We ran PBEsol on Co2WAl2 in I4/mmm (remark: without LO-TO splitting) and found that its highest zone-center phonon is 525 cm-1.
We ran PET-OMat-S (machine-learned potential) on NiAgPd2In2 in P3m1 (remark: without LO-TO splitting) and found that its highest zone-center phonon is 180 cm-1.
When CsNa$_{5}$As$_{2}$ in Immm is calculated with BEEF-vdW (remark: without LO-TO splitting), the highest zone-center phonon is 239 cm-1.
We ran MACE-MPA-0 (machine-learned potential) on RhCo2Ir9 in P4/mmm (remark: without LO-TO splitting) and found that its highest zone-center phonon is 200 cm-1.
When SnSi$_{7}$ in P$\bar{4}$m2 is calculated with SevenNet-0 (machine-learned potential) (remark: without LO-TO splitting), the highest zone-center phonon is 420 cm-1.
We ran MACE-MPA-0 (machine-learned potential) on Sc$_{4}$Al$_{3}$Ge in Pmm2 (remark: without LO-TO splitting) and found that its highest zone-center phonon is 344 cm-1.
When Ag$_{2}$Ir$_{5}$ in I4/mmm is calculated with PBEsol (remark: without LO-TO splitting), the highest zone-center phonon is 208 cm-1.
We ran MACE-MPA-0+D3(BJ) (machine-learned potential) on Hf$_{2}$S$_{3}$Se in Cm (remark: doubtful: it relaxed to a cell whose proportions differ from the given one's by over 8%; without LO-TO splitting) and found that its highest zone-center phonon is 376 cm-1.
When Mg$_{2}$LuSbO$_{6}$ in R3 is calculated with PBEsol (remark: without LO-TO splitting), the highest zone-center phonon is 688 cm-1.
We ran PBEsol on SrGeCl$_{6}$ in Fm$\bar{3}$m (remark: without LO-TO splitting) and found that its highest zone-center phonon is 340 cm-1.
When MnAg3 in I4/mmm is calculated with MACE-MPA-0 (machine-learned potential) (remark: not the ground state; without LO-TO splitting), the highest zone-center phonon is 168 cm-1.
We ran EAM (force field) on WTa$_{3}$Co$_{7}$Cu in P3m1 (remark: without LO-TO splitting) and found that its highest zone-center phonon is 406 cm-1.